DFT results

formula; space group; functional; interband ε_2 at 3 eV; interband ε_2 at 5 eV
AlRhCa; Pbcm, no. 57; r2SCAN; 9.0; 4.5